Calculated properties

Compound  System  Functional  Remark  Mean energy of the lowest Ti d majority-channel level in the conduction band above the VB edge [eV]  E_min(Ti d, majority spin, CB) − E_VBM [eV]  Maximum energy of the lowest majority-spin Ti d-like conduction-band resonance above E_VBM [eV]  Occupancy f of the lowest Ti-d level in the CB (majority spin) [%]  Ti-projected weight of the lowest spin-majority Ti d state in the conduction band [%]
α-Ga2O3:Ti (R-3c) with 1.56% of Ga replaced by Ti (6.5 × 10^20 cm^-3)  periodic neutral dopants, r2SCAN lattice of the undoped material, dopant site symmetry 1, SOC not included  TASK on r²SCAN geometries  not checked against measurements; another form is close in energy, and other methods may prefer it  5.13  5.07  5.22  0.0  71